Crystal & Symmetry & measured & Functional & Formation energy [eV/atom] \\
\hline
CuHg & Pm-3m & - & r²SCAN & 0.18 \\
CaGeSe$_{2}$ & Pm & - & r²SCAN+rVV10 & -1.25 \\
SeCl$_{4}$ & I4$_{1}$/amd & SeCl4 (C2/c): formation enthalpy -188.3 kJ/mol (298 K) & r²SCAN & -0.27 \\
Li$_{2}$Ca$_{2}$(CO$_{3}$)$_{3}$ & R3 & - & r²SCAN & -2.25 \\
LaVFeB$_{6}$ & Imm2 & - & r²SCAN & -0.55 \\
NaSnP & R3m & - & r²SCAN & -0.37 \\
YSbBr$_{6}$ & C2 & - & HSE06+D3 & -1.35 \\
LaRuSi$_{2}$P & I4mm & - & r²SCAN & -0.88 \\